Simulation summary

DFT-r2SCAN predicts that CdSnGeAsP (P1) has an rms vibrational amplitude of Cd in the a direction at 298 K of 0.202 Å, a Cd rms displacement from equilibrium along b, ⟨u_b²⟩^(1/2), at 298 K of 0.116 Å, a r.m.s. amplitude of thermal vibration of Cd along the c-axis at T = 298 K of 0.111 Å, an rms vibrational amplitude of Sn in the a direction at 298 K of 0.101 Å, a Sn rms displacement from equilibrium along b, ⟨u_b²⟩^(1/2), at 298 K of 0.106 Å and a r.m.s. amplitude of thermal vibration of Sn along the c-axis at T = 298 K of 0.111 Å.
HSE06 + spin-orbit coupling predicts that SrAgScSe3 (P21/m) has an intrinsic carrier conc. (T = 600 K) of 6.4e+13 per cm³.
DFT-r2SCAN gives ZnGe(PO4)2 (C2/m) (at 300 K) a lattice contribution to the thermal conductivity of 3.6 W/m·K, a lattice contribution to thermal conductivity in the isotopically pure limit of 3.6 W/m·K, a phonon thermal diffusivity Dph of 1.4 mm²/s and a heat-capacity-weighted mean anharmonic linewidth relative to frequency (%) of 3.1.
HSE06 + spin-orbit coupling gives CB electrons in cubic TiS2 a Seebeck coefficient at 900 K and a carrier concentration of 1e+18 cm⁻³ of -35 uV/K.
DFT-r2SCAN predicts that MnAlO4 (I41md) has a spin stiffness D of 337 meV Å² and an exchange stiffness parameter of 4.9 pJ/m.
r2SCAN+rVV10 gives P63/mmc magnesium(0001) on top of P4/nmm AgLaOS(001) (remark: this method failed a lab check: work of separation) a work of separation of 1.62 J m⁻².
r2SCAN+U predicts that CoMnP2O7 (P1) (at 300 K) has a wavenumber below which vibrational modes carry 50% of the heat current of 94 cm-1.
r2SCAN with HSE06 band edges predicts that La on Ba's site in BaMg(CO3)2 (R-3c) (in the growth that favours it most) (remark: further charges may be stable) has a formation energy with the Fermi level at midgap of 0.94 eV.
DFT-r2SCAN predicts that Ca6Ag2AuN (P21/c) has a Vzz(Au) of -2.43 ×10²¹ V/m², an Au-site field-gradient asymmetry parameter of 0.83, an Au quadrupolar coupling constant CQ (absolute value) of 32.1 MHz and a highest-frequency Au NQR line of 17.8 MHz.
r2SCAN + spin-orbit coupling gives CuInZrS3 (Cmcm) (remark: The undoped crystal's own electrons and holes change the coefficient by 10 μV/K or more up to 10¹⁸ per cm³ at 600 K and up to 10¹⁹ at 900 K, and the second set's often at heavier doping and lower temperature too. Those values hang on the gap, and on giving electrons and holes the same relaxation time. r2SCAN usually makes a gap too narrow. HSE06 gives these bands a gap of 1.14 eV) an intrinsic Seebeck coefficient along the c axis at 300 K of 803 uV/K.
r2SCAN+rVV10 predicts that MnGaSe3 (Cmc21) has an rms vibrational amplitude of Mn in the a direction at 298 K of 0.107 Å, a Mn rms displacement from equilibrium along b, ⟨u_b²⟩^(1/2), at 298 K of 0.112 Å, a r.m.s. amplitude of thermal vibration of Mn along the c-axis at T = 298 K of 0.098 Å, an rms vibrational amplitude of Ga in the a direction at 298 K of 0.105 Å, a Ga rms displacement from equilibrium along b, ⟨u_b²⟩^(1/2), at 298 K of 0.130 Å and a r.m.s. amplitude of thermal vibration of Ga along the c-axis at T = 298 K of 0.098 Å.
r2SCAN+rVV10 gives the Mössbauer hyperfine parameters of 197Au in Ba6AuAs2N (P21/c) a ΔEQ(Au) of -3.84 mm/s, a Vzz(Au) of -35.9 ×10²¹ V/m² and an Au-site field-gradient asymmetry parameter of 0.25.
r2SCAN+rVV10 with dielectric-dependent hybrid r2SCAN band edges gives I-42d zinc germanium phosphide (100)/F-43m gallium phosphide (100), coincidence cell 2 (remark: not checked against measurements) a valence-band offset (film minus the substrate) of 0.16 eV and a conduction-band offset (film minus the substrate) of -0.26 eV.
DFT-r2SCAN gives Ta2IrB2 (Immm) a Ta-site field-gradient asymmetry parameter of 0.24, a Vzz(Ir) of 8.29 ×10²¹ V/m² and an Ir-site field-gradient asymmetry parameter of 0.56.
r2SCAN + spin-orbit coupling gives CB electrons in YAsTe (Pnma) (remark: The undoped crystal's own electrons and holes change the coefficient by 10 μV/K or more up to 10²⁰ per cm³ at 300 K, up to 10²⁰ at 600 K and up to 10²⁰ at 900 K, and the second set's often at heavier doping and lower temperature too. Those values hang on the overlap, and on giving electrons and holes the same relaxation time. r2SCAN can close a real gap. HSE06 gives these bands no gap) a Seebeck coefficient at 300 K and a carrier concentration of 1e+20 cm⁻³ of -8 uV/K.
r2SCAN + spin-orbit coupling gives HfCoRhCu (Pmmm) a MAE per unit volume of 0.096 MJ/m³ and a magnetocrystalline anisotropy energy of 0.033 meV per magnetic atom.
r2SCAN+rVV10 shifted to the HSE06 gap gives Fr2IrCl6 (Fm-3m) a zero-frequency electronic refractive index of 2.05, a clamped-ion dielectric permittivity ε(∞) of 4.19, an optical constant n at 589 nm of 1.81, a photon energy at which the direct absorption coefficient reaches 1 μm⁻¹ of 1.39 eV, a calculated onset–gap separation (E_onset − E_gap) of 0.08 eV and a photon energy at which the direct absorption coefficient reaches 10 μm⁻¹ of 1.45 eV.
r2SCAN with HSE06 band edges predicts that a tantalum-on-lanthanum antisite defect (Ta_La) in LaTa3O9 (Pnma) (remark: further charges may be stable) has a (+1/−4) charge transition level below the CBM of 0.19 eV.
G0W0 from HSE06 gives enargite-type Cu3PS4 (on the r2SCAN structure) a calculated band-gap energy of 2.6 eV.
DD-RSH-CAM predicts that a fluorine vacancy defect (Vac_F) in CdPdF6 (R-3) has an acceptor ionization energy (0/−1) of 5.48 eV and a (0/−1) charge transition level below the CBM of 1.79 eV.
HSE06 + spin-orbit coupling predicts that holes in the valence band of CaNiF6 (R-3) (remark: The holes are so heavy that they may hop rather than move in bands, which the calculation assumes) has a maximum PF/τ at 300 K of 18 ×10¹⁰ W/(m K² s), a maximum PF/τ at 600 K of 18 ×10¹⁰ W/(m K² s) and a maximum PF/τ at 900 K of 16 ×10¹⁰ W/(m K² s).
r2SCAN+U+rVV10 predicts that CoNpI6 (C2/m) has an energy above hull (E_hull) of 25 meV per atom.
r2SCAN with HSE06 band edges predicts that magnesium substituting for gallium (Mg_Ga) in Ga7BN8 (Cm) (site 4b at 0.34 0.24 0.17, in the growth that favours it most) has a formation energy with the Fermi level at midgap of 0.63 eV.
DFT-r2SCAN predicts that the Mössbauer hyperfine parameters of 193Ir in Sr2Ir (C2/m) has a ΔEQ(Ir) of 0.83 mm/s, a Vzz(Ir) of 4.73 ×10²¹ V/m² and an Ir-site field-gradient asymmetry parameter of 0.95.